Calculated properties

ScInN2 (space group P4/nmm)
functional: PBEsol
hole mass (harmonic mean over directions): 0.486 m_e
shear modulus (Hill average): 122.1 GPa
Young's modulus (Hill average): 302.8 GPa
elastic constant C11: 373.7 GPa
elastic constant C12: 80.97 GPa

B₃N₂P (space group I4̄m2)
functional: GFN1-xTB (tight binding)
remark: doubtful
hole mass (harmonic mean over directions): 0.466 m_e